Simulation summary

Task: estimate the r2SCAN result for ordered HgSe0.75S0.25 (No. 31).
Answer: formation energy -0.24 eV/atom

Task: estimate the Meep, on PBEsol result for BiHgSb (No. 8) (gap: HSE06, wavelength: 193, period: 100, width: 30, height: 150).
Answer: WGP ER (λ = 193 nm) 8.7 dB and transmittance of the wire-grid polariser at a wavelength of 193 nm 24 %

Q: What does r2SCAN+rVV10 give for CuLaSi (No. 194)?
A: The theoretical E_gap is 0.00 eV.

Task: estimate the r2SCAN result for Ti3CN2 (No. 71).
Answer: crystal density 5.25 g/cc, energy relative to competing phases -1 meV/atom, cohesion energy 6.86 eV/atom and electronic density of states at the Fermi level N(E_F) 0.36 per eV per atom

Task: estimate the r2SCAN result for antifluorite Na2O.
Answer: theoretical E_gap 2.62 eV

Task: estimate the r2SCAN+rVV10 result for InSc3O (No. 221).
Answer: direction-averaged CLTE at 300 K (full QHA with r2SCAN) 12.0 10⁻⁶/K and absolute ratio of negative- to positive-Grüneisen mode contributions to thermal expansion at 300 K, calculated with r²SCAN 0.00 %

Q: What does Ziman's formula (on r2SCAN's electron-phonon coupling, with PBEsol's spin-orbit correction) give for Si3Te4 (No. 166)?
A: The relative increase in electron-phonon resistivity with temperature at 300 K in r²SCAN (spin-orbit correction included, if any) is 0.354 % per K.

Q: What does r2SCAN+U give for MoTl2F6 (No. 164)?
A: The theoretical E_g^dir is 1.91 eV.